compound & case & functional & remark & enthalpy at 298 K with respect to the infinitely separated reactants [kJ mol⁻¹] \\
\hline
the reactant complex of the gas-phase abstraction Ga(C2H5)3 + F → Ga(C2H4)(C2H5)2 + HF & doublet & PW6B95-D3(BJ)//ωB97X-D3(BJ) & not checked against measurements & -315.9 \\
the reactant complex of the gas-phase protolysis PtF6 + H2O2 → Pt(OOH)F5 + HF & triplet & PBE0-D3(BJ)//ωB97X-D3(BJ) & not checked against measurements; strong spin-orbit coupling is left out & -221.9 \\
reactant complex for gas-phase abstraction from CoH(PF₃)₄ by CH₃ to give Co(PF₃)₄ and CH₄ & spin-1/2 state & r2SCAN-D4//ωB97X-D3(BJ) & not checked against measurements & -6.5 \\
intermediate of the gas-phase ligand exchange NbH3Cp2 + Al(CH3)3 → NbH3(CH3)Cp + Al(CH3)2Cp & spin multiplicity 1, containing both the breaking and the forming bonds & PBE0-D3(BJ)//ωB97X-D3(BJ) & not checked against measurements & 104.0 \\
gas-phase TaHBr₄···AlH₃ adduct formed prior to ligand exchange to TaH₂Br₃ and AlH₂Br & multiplicity = 1 & ωB97M-V//ωB97X-D3(BJ) & not checked against measurements & -117.3 \\
ligand-exchange intermediate for Zr(CH₃)₂Cl₂(g) + Al(CH₃)₃(g) → Zr(CH₃)₃Cl(g) + Al(CH₃)₂Cl(g) & spin multiplicity 1, containing both the breaking and the forming bonds & PBE0-D3(BJ)//ωB97X-D3(BJ) & not checked against measurements & -56.2 \\
exit-channel complex of the gas-phase InH(CH₃)₂ + AlH₃ → InH₂(CH₃) + AlH₂(CH₃) ligand exchange & multiplicity = 1 & PW6B95-D3(BJ)//ωB97X-D3(BJ) & not checked against measurements & -145.3 \\
reactant complex of the gas-phase oxidative addition Cu(hfac) + HCl → CuH(hfac)Cl & singlet; hfac: hexafluoroacetylacetonate & r2SCAN-D4//ωB97X-D3(BJ) & not checked against measurements & -75.2 \\
the reactant complex of the gas-phase ligand exchange ZrH3Cl + SiH4 → ZrH4 + SiH3Cl & singlet & r2SCAN-D4//ωB97X-D3(BJ) & not checked against measurements & -38.8 \\
product complex of the gas-phase reaction Al(CH3CH(CH3)O)(CH3)2 + SiCl(OSiH3)3 → Al(CH3CH(CH3)O)(CH3)Cl + Si(CH3)(OSiH3)3 & singlet; second reactant: a molecular model of a chloride; surface modeled: silica & PW6B95-D3(BJ)//ωB97X-D3(BJ) & not checked against measurements & -193.7 \\
intermediate of the gas-phase ligand exchange Ir(cod)Cp + AlH3 → IrH(cod) + AlH2Cp & singlet, with both the old and the new bonds; cod: 1,5-cyclooctadiene & r2SCAN-D4//ωB97X-D3(BJ) & not checked against measurements & -89.9 \\
the product complex of the gas-phase protolysis AlCl3 + HBr → AlBrCl2 + HCl & singlet & PW6B95-D3(BJ)//ωB97X-D3(BJ) & not checked against measurements & -33.6 \\
reactant complex of the gas-phase reaction MoH2Cp2 + HOSiH2OSiH2OH → MoH(OSiH2OSiH2OH)Cp2 + H2 & singlet; path: direct proton transfer from the second OH; second reactant: a molecular model of a pair of neighbouring silanols; surface modeled: silica & r2SCAN-D4//ωB97X-D3(BJ) & not checked against measurements & -58.4 \\
reactant complex of the gas-phase protolysis Ni(dmap)2 + N2H4 → Ni(NH2NH)(dmap) + Hdmap & singlet; Hdmap: 1-dimethylamino-2-propanol, dmap: 1-dimethylamino-2-propoxide & PBE0-D3(BJ)//ωB97X-D3(BJ) & not checked against measurements & -32.8 \\
reactant complex of the gas-phase abstraction Sc(Me-amd)3 + OH → Sc(CH3NC(CH2)NCH3)(Me-amd)2 + H2O & doublet; Me-amd: N,N'-dimethylacetamidinate & r2SCAN-D4//ωB97X-D3(BJ) & not checked against measurements & -160.4 \\
the reactant complex of the gas-phase ligand exchange RuHCl3 + BH3 → RuH2Cl2 + BH2Cl & singlet & PBE0-D3(BJ)//ωB97X-D3(BJ) & not checked against measurements; a ground state's spin is unsure & -71.3 \\